When the polar Pca2₁ phase of HfO2 doped with N on 3.12% of anion sites and compensated by vacancies on 1.56% of O sites ((001) film, in-plane strain -2% (biaxial), Hf32O61N2 cell, uniform P → −P via Pbcm, O ions crossing cation planes) is calculated with DFT-LDA (remark: not checked against measurements), the activation barrier for ferroelectric switching is 156.9 meV per formula unit, the end-point energy difference of the switching path (final minus initial) at fixed dopant arrangement is 21.8 meV per formula unit and the half the switched polarization along c is 67.0 μC/cm2.

When polar Pca2₁ Hf0.5Zr0.5O2 with cation-site fractions of 6.25% Ba and 12.5% Ta (zero external stress, single Hf13Zr13Ta4Ba2O64 SQS cell, concerted ferroelectric switching via tetragonal geometry) is calculated with DFT-LDA (remark: not checked against measurements), the activation barrier for ferroelectric switching is 40.9 meV per formula unit, the end-point energy difference of the switching path (final minus initial) at fixed dopant arrangement is -14.2 meV per formula unit and the half the switched polarization along c is 56.6 μC/cm2.